{"formula": "PtCoCaSi₂", "sg": "I4̄m2", "xc": "r²SCAN", "density of electronic states g(E) within roughly 0.2 eV on either side of the Fermi level [states/eV per atom]": 0.403, "spin polarisation near the Fermi level [%]": 18.67, "Voigt–Reuss–Hill shear modulus [GPa]": 69.00, "Young's modulus (Voigt–Reuss–Hill average) [GPa]": 173.1, "elastic stiffness coefficient c11 [GPa]": 209.3, "elastic stiffness coefficient c12 [GPa]": 47.76}
{"formula": "NiIr₅", "sg": "Amm2", "case": "pressurized to 4 GPa", "xc": "GGA-PBEsol", "density of electronic states g(E) within roughly 0.2 eV on either side of the Fermi level [states/eV per atom]": 1.314}
{"formula": "Pd₆PtCr", "sg": "P4/mmm", "xc": "r²SCAN", "density of electronic states g(E) within roughly 0.2 eV on either side of the Fermi level [states/eV per atom]": 1.324, "spin polarisation near the Fermi level [%]": 53.57, "Voigt–Reuss–Hill shear modulus [GPa]": 56.53, "Young's modulus (Voigt–Reuss–Hill average) [GPa]": 153.9, "elastic stiffness coefficient c11 [GPa]": 292.6, "elastic stiffness coefficient c12 [GPa]": 108.0}
{"formula": "PdIr", "sg": "I4₁/amd", "xc": "HSE", "density of electronic states g(E) within roughly 0.2 eV on either side of the Fermi level [states/eV per atom]": 0.796, "average electron speed at the Fermi level [10⁵ m/s]": 5.089, "Voigt–Reuss–Hill shear modulus [GPa]": 124.4, "Young's modulus (Voigt–Reuss–Hill average) [GPa]": 326.7, "elastic stiffness coefficient c11 [GPa]": 416.9, "elastic stiffness coefficient c12 [GPa]": 234.3}
{"formula": "Al₃Sb₂Se", "sg": "Immm", "case": "lattice parameters set to Sc₃Sb₂Se values", "xc": "GGA-PBEsol", "density of electronic states g(E) within roughly 0.2 eV on either side of the Fermi level [states/eV per atom]": 0.284, "Voigt–Reuss–Hill shear modulus [GPa]": 35.61, "Young's modulus (Voigt–Reuss–Hill average) [GPa]": 88.33, "νH": 0.240, "longitudinal wave speed cL in a polycrystal [km/s]": 4.617, "polycrystalline transverse sound velocity [km/s]": 2.700}
{"formula": "Ba₂SbSiAs", "sg": "P2₁/m", "xc": "DFT-LDA", "remark": "doubtful", "density of electronic states g(E) within roughly 0.2 eV on either side of the Fermi level [states/eV per atom]": 0.192}
{"formula": "Co₂NbTiSi₄", "sg": "P4̄m2", "xc": "SCAN+rVV10", "remark": "doubtful: the average over energy may be far from the value at the Fermi level itself, and can even change the other way", "density of electronic states g(E) within roughly 0.2 eV on either side of the Fermi level [states/eV per atom]": 0.665}
{"formula": "hexagonal NbSi₂", "case": "ε_biax = +3% in the (101̄0) plane, all other strains zero", "xc": "GGA-PBEsol", "density of electronic states g(E) within roughly 0.2 eV on either side of the Fermi level [states/eV per atom]": 0.427, "E_strained − E_unstrained [meV atom⁻¹]": 36.90, "mean biaxial stress (tension positive) [GPa]": 12.98}
{"formula": "Rb3RhO4", "sg": "I4/mmm", "case": "-3% uniaxial strain along [100]", "xc": "v2-sregTM", "density of electronic states g(E) within roughly 0.2 eV on either side of the Fermi level [states/eV per atom]": 0.336, "spin polarisation near the Fermi level [%]": 99.40, "largest local magnetic moment (spin contribution) [Bohr magnetons]": 0.913}
{"formula": "AlIn₂NiO₆", "sg": "R3", "xc": "r²SCAN", "density of electronic states g(E) within roughly 0.2 eV on either side of the Fermi level [states/eV per atom]": 0.379, "spin polarisation near the Fermi level [%]": 100, "largest local magnetic moment (spin contribution) [Bohr magnetons]": 1.020}
{"formula": "TaMoS₄", "sg": "P6̄m2", "case": "-1.5% [0001] uniaxial strain", "xc": "DFT-LDA", "density of electronic states g(E) within roughly 0.2 eV on either side of the Fermi level [states/eV per atom]": 0.412, "E_strained − E_unstrained [meV atom⁻¹]": 1.088, "uniaxial normal stress (compression negative) [GPa]": -1.378}
{"formula": "Co₇Mn", "sg": "Fm3̄m", "case": "biaxial ε∥ = +2%, (001) plane", "xc": "GGA-PBEsol", "density of electronic states g(E) within roughly 0.2 eV on either side of the Fermi level [states/eV per atom]": 1.483, "spin polarisation near the Fermi level [%]": -22.91, "largest local magnetic moment (spin contribution) [Bohr magnetons]": 2.048, "magnetocrystalline anisotropy energy E_MCA (positive favors an easy axis) [meV atom⁻¹]": 0.001, "K_MCA (> 0 for an easy axis) [MJ/m³]": 0.020, "orbital moment m_orb of the most strongly magnetic element [Bohr magnetons]": 0.019}
{"formula": "Pt₂Ta", "sg": "Immm", "xc": "GGA-PBEsol", "density of electronic states g(E) within roughly 0.2 eV on either side of the Fermi level [states/eV per atom]": 0.508, "average electron speed at the Fermi level [10⁵ m/s]": 6.208}
{"formula": "FeCoYGe₂", "sg": "I4̄m2", "xc": "AM05", "density of electronic states g(E) within roughly 0.2 eV on either side of the Fermi level [states/eV per atom]": 0.544}
{"formula": "CoBa₄", "sg": "Pm3̄m", "xc": "DFT-LDA", "density of electronic states g(E) within roughly 0.2 eV on either side of the Fermi level [states/eV per atom]": 1.634, "Voigt–Reuss–Hill shear modulus [GPa]": 7.77, "Young's modulus (Voigt–Reuss–Hill average) [GPa]": 21.04, "elastic stiffness coefficient c11 [GPa]": 28.26, "elastic stiffness coefficient c12 [GPa]": 21.76, "elastic stiffness coefficient c44 [GPa]": 13.74}
{"formula": "AgCu₃", "sg": "P6₃/mmc", "xc": "DFT-LDA", "density of electronic states g(E) within roughly 0.2 eV on either side of the Fermi level [states/eV per atom]": 0.325}
{"formula": "In₂Ta₅C₃", "sg": "R3̄m", "xc": "r²SCAN", "density of electronic states g(E) within roughly 0.2 eV on either side of the Fermi level [states/eV per atom]": 0.257}
{"formula": "rock salt HgO", "case": "pressurized to 12 GPa", "xc": "MS2", "density of electronic states g(E) within roughly 0.2 eV on either side of the Fermi level [states/eV per atom]": 0.357, "average electron speed at the Fermi level [10⁵ m/s]": 3.394}
{"formula": "VZrS₃Se", "sg": "Pm", "xc": "rVV10", "density of electronic states g(E) within roughly 0.2 eV on either side of the Fermi level [states/eV per atom]": 0.502, "spin polarisation near the Fermi level [%]": 87.57, "Voigt–Reuss–Hill shear modulus [GPa]": 23.70, "Young's modulus (Voigt–Reuss–Hill average) [GPa]": 58.88, "largest local magnetic moment (spin contribution) [Bohr magnetons]": 1.069, "νH": 0.242}
{"formula": "TaMn2In", "sg": "P4/mmm", "xc": "PBEsol+SOC", "density of electronic states g(E) within roughly 0.2 eV on either side of the Fermi level [states/eV per atom]": 0.942, "largest local magnetic moment (spin contribution) [Bohr magnetons]": 1.641, "max. abs. orbital moment on a single atom [Bohr magnetons]": 0.035}
{"formula": "LaY3Ag2", "sg": "P4/mmm", "case": "+1.2% uniaxial strain along [110]", "xc": "r²SCAN", "density of electronic states g(E) within roughly 0.2 eV on either side of the Fermi level [states/eV per atom]": 1.046, "E_strained − E_unstrained [meV atom⁻¹]": 0.714, "uniaxial normal stress (compression negative) [GPa]": 0.683}
{"formula": "SnGe₃Pb₆", "sg": "I4̄m2", "case": "biaxial ε∥ = +1.5%, (001) plane", "xc": "r²SCAN", "density of electronic states g(E) within roughly 0.2 eV on either side of the Fermi level [states/eV per atom]": 0.218, "E_strained − E_unstrained [meV atom⁻¹]": 2.320, "mean biaxial stress (tension positive) [GPa]": 0.657}
{"formula": "AlIn₂Se₄", "sg": "I4̄", "case": "biaxial ε∥ = -0.75%, (001) plane", "xc": "GGA-PBEsol", "density of electronic states g(E) within roughly 0.2 eV on either side of the Fermi level [states/eV per atom]": 0.331, "E_strained − E_unstrained [meV atom⁻¹]": 0.179, "mean biaxial stress (tension positive) [GPa]": -0.128}
{"formula": "PdSc₂Sb₃", "sg": "P4̄m2", "case": "biaxial ε∥ = +0.75%, (001) plane", "xc": "HSE", "density of electronic states g(E) within roughly 0.2 eV on either side of the Fermi level [states/eV per atom]": 0.430}